| Compound | System | Theory | Remark | Result |
|---|---|---|---|---|
| a-InGaZnO4 (cooling rate 270 K/ps) | Ga atom (bonded to 4 O; 3.82 Å from the defect) at an O vacancy (charge +2; the missing O was bonded to 2 In and 1 Ga; nearest metals In at 2.6 Å, In at 2.6 Å, Zn at 2.8 Å, In at 2.9 Å and Ga at 3.1 Å) | DFT-r2SCAN | such values missed their lab check; a learned potential made the glass | ⁷¹Ga quadrupolar coupling constant C_Q 18.3 MHz; quadrupolar asymmetry 0.39 |
| amorphous InGaZnO_x (In/Ga/Zn molar ratio 2/1/1) | Ga atom (bonded to 4 O at 1.80 to 1.97 Å), melt-quench model no. 2, without defects | r2SCAN with semicore states | such values missed their lab check; a learned potential made the glass | ⁷¹Ga quadrupolar coupling constant C_Q -30.2 MHz |
| amorphous InGaZnO_x (In/Ga/Zn molar ratio 1/3/6) | Ga atom (neighbours O at 1.81, 1.84 and 1.85 Å; H at 1.73 Å; nearest metal Zn at 2.95 Å; 1.73 Å from the defect) at an O vacancy holding two H (charge +2; as one H on metal and a hydroxyl; the missing O was bonded to 1 In, 1 Ga and 2 Zn; nearest metals Ga at 1.9 Å, Zn at 2.0 Å, Zn at 2.2 Å, In at 3.1 Å and Ga at 3.5 Å) | DFT-r2SCAN | such values missed their lab check; a learned potential made the glass | ⁷¹Ga quadrupolar coupling constant C_Q 26.6 MHz; quadrupolar asymmetry 0.18 |
| amorphous InGaZnO_x (In/Ga/Zn molar ratio 2/3/1) | Ga atom (neighbours O at 1.81, 1.81, 1.83 and 1.94 Å; nearest metal Zn at 2.79 Å; 2.73 Å from the defect) at an O vacancy (charge +2; the missing O was bonded to 2 Ga and 1 Zn; nearest metals Zn at 1.6 Å, Ga at 2.4 Å, Ga at 2.7 Å, Zn at 3.5 Å and Ga at 3.5 Å) | LAK on r2SCAN geometries | such values missed their lab check; a learned potential made the glass | ⁷¹Ga quadrupolar coupling constant C_Q 24.7 MHz; quadrupolar asymmetry 0.54 |
| amorphous InGaZnO_x (In/Ga/Zn molar ratio 1/1/2) | Ga atom (bonded to 4 O at 1.81 to 1.91 Å), melt-quench model no. 1, without defects | r2SCAN with semicore states | such values missed their lab check; a learned potential made the glass | ⁷¹Ga quadrupolar coupling constant C_Q -18.7 MHz |
| amorphous InGaZnO_x (In/Ga/Zn molar ratio 3/1/2) | Ga atom (bonded to 5 O; 3.82 Å from the defect) at an O vacancy holding one H (charge +1; as H on metal; the missing O was bonded to 3 In and 1 Zn; nearest metals Zn at 2.0 Å, In at 2.2 Å, In at 2.5 Å, In at 2.5 Å and In at 3.6 Å) | DFT-r2SCAN | such values missed their lab check; a learned potential made the glass | ⁷¹Ga quadrupolar coupling constant C_Q -13.6 MHz; quadrupolar asymmetry 0.19 |
| amorphous indium gallium oxide with an atomic In:Ga ratio of 1:5 | Ga atom (bonded to 5 O; 2.82 Å from the defect) at interstitial H (charge -1; as H on metal; nearest metals Ga at 1.7 Å, Ga at 1.8 Å, Ga at 2.3 Å, Ga at 2.8 Å and In at 3.3 Å) | HSE06 on r2SCAN geometries | such values missed their lab check; a learned potential made the glass; usually not the lowest form at this charge | ⁷¹Ga quadrupolar coupling constant C_Q -20.5 MHz |
| amorphous InGaZnO_x (In/Ga/Zn molar ratio 2/2/1) | Ga atom (bonded to 4 O at 1.81 to 1.95 Å), melt-quench model no. 6, without defects | DFT-r2SCAN | such values missed their lab check; a learned potential made the glass | ⁷¹Ga quadrupolar coupling constant C_Q -20.8 MHz; quadrupolar asymmetry 0.89 |